Calculations on Ca3Zn4Si2 (C2/m) with r²SCAN yield a ΔEf of -0.4 eV per atom.